| Compound | Symmetry | Theory | Calculated largest energy gap near the Fermi level [eV] | Calculated occupied-unoccupied gap [eV] |
|---|---|---|---|---|
| ordered AlTa0.5Nb0.5O4 | Cm, #8 | WC | 3.638 | 3.638 |
| AcCN2F | P21/m, #11 | hybrid DFT (HSE06) | 4.714 | 4.714 |